At the r2SCAN level, B replacing Sn in ordered inverse spinel O<sub>4</sub>SnZn<sub>2</sub> (space group No. 91) (remark: the spin is unsure) shows a number of unpaired electrons in the +2 charge state of 1, a number of unpaired electrons in the 0 charge state of 1, a number of unpaired electrons in the -1 charge state of 0.0 and a B site-projected magnetic moment inside the PAW augmentation sphere, defect charge +2 of -0.01 μB.
At the rev-vdW-DF2 level, the band of the bend of OH bonded to Si (mixed with the motion of the slab's own bonds; the 2nd highest in wavenumber of 3 such; one mode per cell) at the reacting site after the step O-H* + O-MoCl4* → (O)2MoCl3* + HCl (earlier: MoCl5 binds at O-H and loses Cl as HCl) on amorphous SiO<sub>2</sub> surface with 4.1 OH groups per nm² (1.5 nm² surface cell) (remark: such values missed their lab check in r2SCAN+rVV10; one small patch, and a learned potential made the glass; another conformer than in r2SCAN+rVV10; the product may have lower forms) shows a harmonic frequency of 834 cm⁻¹.
At the r²SCAN+rVV10 level, a neutral Cd atom on In's site in clean InAs (110) (1.57 nm² supercell) shows a top-layer Cd Bader charge of 0.50 e, a QTAIM charge of the Cd atom in the second atomic layer of 0.52 e, a q<sub>Bader</sub>(Cd), third atomic layer of 0.54 e, a Bader charge of the Cd atom in the fourth atomic layer of 0.56 e and a net atomic charge of Cd from Bader analysis, sixth layer of 0.56 e.
According to ωB97M(2) with measured sublimation enthalpies and rev-vdW-DF2's formation energy of the solid, the reaction TaH3Cp2(g) + 2 SiH3CH3(g) → TaSi2(s) + 2 CpH(g) + 2/3 CH3CCH(g) + 31/6 H2(g) (remark: the same calculation in ωB97M-V missed its lab check) has a Δ<sub>r</sub>H(298 K) of 2.51 eV.
At the HSE06-D3(BJ) on r²SCAN+rVV10 geometries level, one Br atom on free-standing graphene with a divacancy rebuilt as three pentagons and three heptagons (remark: barely checked against measurements) shows an adsorption energy at the most favorable site (isolated-atom reference, positive if exothermic) of 1.36 eV, an E<sub>ads</sub>(½ Br<sub>2</sub>) at the deepest site of -0.20 eV and an energy relative to an adatom on the pristine sheet, at its deepest site of -0.77 eV.
At the r2SCAN level, the 14 Ga atoms in amorphous In-Ga-Zn oxide (In:Ga:Zn = 3:1:1) (defect-free, quenched sample 6) (remark: such values missed their lab check; a learned potential made the glass) shows a mean absolute ⁷¹Ga NQCC (C_Q) over all Ga nuclei of 15.9 MHz, a mean absolute ⁷¹Ga quadrupolar coupling constant C_Q over the 10 sites coordinated by 4 O atoms of 16.1 MHz and a mean absolute ⁷¹Ga quadrupolar coupling constant C_Q over the 4 sites coordinated by 5 O atoms of 15.3 MHz.
According to r²SCAN ΔSCF on r²SCAN+rVV10 geometries, a C atom (bonded to O and Co; one of 2 alike) of intact adsorbed CoCp(CO)2 on Ge(100)-p(2×2) (clean, buckled dimers) (adsorbed at a surface density of 0.78 × 10¹⁴ per cm²) (remark: not checked against measurements; less sure, as electrons probably drifted into a level that the hole pulls down) has a core-level C 1s binding-energy shift (relative to C bonded to O and Co in gaseous CoCp(CO)2) of -0.39 eV and a final-state (screening) part of the C 1s shift (relative to C bonded to O and Co in gaseous CoCp(CO)2) of -2.11 eV.
According to PBEsol ΔSCF on r²SCAN+rVV10 geometries, a surface Si atom (bonded to H and 2 Si, and to C of the adsorbate; 1.4 Å below the adsorbate-free surface's top heavy atom) beside reacted COS (inserted into a surface Si-Si bond) on (2×1)-reconstructed Si(100) surface with one Si–OH and one Si–H per dimer, all Si–OH on the same side of the row (adsorbed at a surface density of 0.85 × 10¹⁴ per cm²) (remark: its lab check passed, but had no case like this; the surface is metastable, as it has a lower form; other products may be lower) has a Si 2p3/2 core-level binding energy (CLBE, from the surface's pre-adsorption vacuum level, aligned to one measured peak) of 104.17 eV and a XPS chemical shift of Si 2p3/2 from the substrate component of 0.46 eV.